Simulation summary

formula & symmetry & case & theory & remark & result \\
\hline
SnGeSi & Imm2 & +3% [100] uniaxial strain & DFT (PBEsol) & doubtful & mean density of states in a window of roughly ±0.2 eV centred on EF 0.067 states/eV per atom \\
HfNbSe4 & - & sheet, +1% uniaxial strain in its plane, at right angles to a shortest lattice vector, other dimensions held & WC & doubtful & mean density of states in a window of roughly ±0.2 eV centred on EF 0.438 states/eV per atom \\
HfPdSe4 & P2/m & - & rev-vdW-DF2 & - & mean density of states in a window of roughly ±0.2 eV centred on EF 0.275 states/eV per atom \\
TiCoCu2 & Pmmm & -0.75% [100] uniaxial strain & WC & - & mean density of states in a window of roughly ±0.2 eV centred on EF 0.615 states/eV per atom; Fermi-surface average of vF 3.199 10⁵ m/s; spin polarisation in the vicinity of the Fermi level -19.36 %; highest spin moment of any atom 0.614 Bohr magnetons \\
Co3NiSi4 & R3 & - & DFT (PBEsol) & - & mean density of states in a window of roughly ±0.2 eV centred on EF 0.401 states/eV per atom \\
MgAlCH & P4/mmm & -1.5% [110] uniaxial strain & PBE+D3 & - & mean density of states in a window of roughly ±0.2 eV centred on EF 0.105 states/eV per atom; E_strain 1.167 meV/atom; stress along the uniaxial loading direction (positive for tension) -2.434 GPa \\
ZnRuP2 & R3m & - & vdW-DF & - & mean density of states in a window of roughly ±0.2 eV centred on EF 0.766 states/eV per atom; Fermi-surface average of vF 3.484 10⁵ m/s \\
dhcp Pd & P63/mmc & - & WC & - & mean density of states in a window of roughly ±0.2 eV centred on EF 2.249 states/eV per atom; Fermi-surface average of vF 2.257 10⁵ m/s \\
TiSiTe & - & two-dimensional crystal & DFT (PBEsol) & - & mean density of states in a window of roughly ±0.2 eV centred on EF 0.406 states/eV per atom \\
Hf2WTi2C5 & R3m & +1.5% [1-100] uniaxial strain & DFT (PBEsol) & - & mean density of states in a window of roughly ±0.2 eV centred on EF 0.241 states/eV per atom; E_strain 3.533 meV/atom; stress along the uniaxial loading direction (positive for tension) 7.021 GPa \\
Fe4InAlB4 & Cmmm & - & DFT (r2SCAN) & not the ground state & mean density of states in a window of roughly ±0.2 eV centred on EF 0.170 states/eV per atom; spin polarisation in the vicinity of the Fermi level 34.76 %; highest spin moment of any atom 1.616 Bohr magnetons \\
Zr2AlN MAX phase & - & biaxially strained by +2.4% in the (0001) plane & DFT (PBEsol) & - & mean density of states in a window of roughly ±0.2 eV centred on EF 0.395 states/eV per atom; E_strain 16.12 meV/atom; mean biaxial stress (tension positive) 6.593 GPa \\
NiAgCu2 & P21/m & -3% biaxial strain in the (010) plane & DFT (r2SCAN) & doubtful & mean density of states in a window of roughly ±0.2 eV centred on EF 0.413 states/eV per atom \\
Pb2CGe & Pmn21 & - & DFT (LDA) & - & mean density of states in a window of roughly ±0.2 eV centred on EF 0.140 states/eV per atom \\
W3GeSi5 & Fmm2 & -3% [001] uniaxial strain & DFT (r2SCAN) & doubtful & mean density of states in a window of roughly ±0.2 eV centred on EF 0.072 states/eV per atom \\
GeSnCSe & R3m & pressurized to 2 GPa & DFT (PBE) & - & mean density of states in a window of roughly ±0.2 eV centred on EF 0.382 states/eV per atom; Fermi-surface average of vF 7.472 10⁵ m/s \\